DFT results

chalcopyrite AgGaSe₂, Ru-on-Ga substitution (Ru(Ga)), 1 in 10; r2SCAN; substitution energy E_sub: 2.84 eV
FeIr2Pt (I-4m2), Ru substituting for Fe, 1 in 8; PET-OMat-S (machine-learned potential); substitution energy E_sub: 0.36 eV
C1 In2 Ti4 (I4₁/amd), Mo-on-Ti substitution (Mo(Ti)) (13-fold site), 1 in 16; PBEsol; substitution energy E_sub: 0.94 eV
zinc-blende CdS, Ir-on-Cd substitution (Ir(Cd)), 1 in 16; r2SCAN-L (remark: doubtful: it includes the strain energy of another functional's geometry); substitution energy E_sub: 3.26 eV
Ga5 In3 P2 Sb6 (Pmm2), As-on-P substitution (As(P)) (next to 2 Ga and 2 In), 1 in 4; r2SCAN; substitution energy E_sub: -0.14 eV
Fe1 O6 Rb2 Se2 (R3̄m), Cu-on-Fe substitution (Cu(Fe)), 1 in 4; r2SCAN+rVV10 (remark: doubtful: it includes the strain energy of another functional's geometry); substitution energy E_sub: 1.13 eV
H6 Rh1 Y1 (R3̄m), Er-on-Y substitution (Er(Y)), 1 in 4; PET-OMat-S (machine-learned potential); substitution energy E_sub: 0.17 eV
Sc2IrCu (Fm-3m), Zr substituting for Sc, 1 in 16; r2SCAN+SOC; substitution energy E_sub: 0.25 eV
Hf1 P3 Y2 (P3̄m1), Sr-on-Y substitution (Sr(Y)), 1 in 8; HSE06 (remark: doubtful: it includes the strain energy of another functional's geometry); substitution energy E_sub: 1.64 eV
CaScNi2Al4 (Amm2), Na substituting for Ca, 1 in 4; PBEsol; substitution energy E_sub: 1.32 eV
Pt1 S6 Se2 Sn3 (P3m1), As-on-Se substitution (As(Se)) (next to 3 Pt), 1 in 6; r2SCAN+D3(BJ); substitution energy E_sub: 0.94 eV
Ca3 Cu2 (P4/mbm), Y-on-Ca substitution (Y(Ca)) (6-fold site), 1 in 18; rev-vdW-DF2 (remark: doubtful: it includes the strain energy of another functional's geometry); substitution energy E_sub: -0.09 eV
In3 Se4 (R3̄m), Ca-on-In substitution (Ca(In)) (3-fold site), 1 in 12; HSE06+D3(BJ) (remark: doubtful); substitution energy E_sub: -2.72 eV
Hf1 N2 Sc1 (P4/mmm), Bi-on-Hf substitution (Bi(Hf)), 1 in 8; MACE-MPA-0 (machine-learned potential); substitution energy E_sub: 7.78 eV
Rh1 Sb2 Zr6 (P31m), In-on-Sb substitution (In(Sb)), 1 in 6; PBEsol; substitution energy E_sub: 1.54 eV
chalcopyrite-type CuPN₂, Re-on-P substitution (Re(P)), 1 in 10; r2SCAN+SOC (remark: doubtful: it includes the strain energy of another functional's geometry); substitution energy E_sub: 2.54 eV
Pt1 Sr1 Zn1 (P6̄m2), Hg-on-Zn substitution (Hg(Zn)), 1 in 8; GAM; substitution energy E_sub: 0.28 eV
delafossite PdCoO2 (R-3m), Li substituting for Co, 1 in 7; r2SCAN+rVV10; substitution energy E_sub: -0.02 eV
Hg1 Mg1 Te3 Zn1 (Cm), Bi-on-Hg substitution (Bi(Hg)), 1 in 6; PBEsol; substitution energy E_sub: 1.44 eV
Al5 Ni1 Y1 (P4/mmm), Sc-on-Y substitution (Sc(Y)), 1 in 4; HSE06; substitution energy E_sub: -0.03 eV
Al1 Cu1 Mg3 Y3 Zn1 (P6̄), La-on-Y substitution (La(Y)), 1 in 9; r2SCAN; substitution energy E_sub: 0.32 eV
Al1 Co2 Ge1 (Fm3̄m), Ga-on-Al substitution (Ga(Al)), 1 in 8; PET-OMat-S (machine-learned potential); substitution energy E_sub: 0.73 eV
Ta (Im-3m), Hf substituting for Ta, 1 in 32; r2SCAN; substitution energy E_sub: 0.41 eV
Pb8 S5 Se5 Sn2 (P1̄), Ga-on-Sn substitution (Ga(Sn)), 1 in 4; HSE06 (remark: doubtful: it includes the strain energy of another functional's geometry); substitution energy E_sub: 0.63 eV